SevenNet-l3i5 (machine-learned potential) predicts that FeRuBi2O6 (R3) has a volume of 12.8 Å^3/atom. HSE06@PBE gives a 2D sheet of platinum(IV) selenide (same cell size and shape as PtS2) a calculated energy gap of 1.51 eV. r2SCAN meta-GGA predicts that PtTaGe (P4/nmm) (under an applied pressure of 6 GPa) has a lattice parameter a of 3.856 Å, a c of 6.630 Å, a ρ of 15.12 g/cm3, a ⟨dNN⟩ of 2.580 Å, a shortest Ta nearest-neighbour distance of 2.726 Å and a longest Ta–X distance (X = first-shell neighbor) of 2.850 Å. PET-MAD-S 1.6+D3(BJ) (machine-learned potential) gives a sheet of In2PBr (-1.2% biaxial strain in its plane) an elastic strain energy of 2.500 meV atom⁻¹ and a mean in-plane 2D stress (positive = tensile) of -1.276 N/m.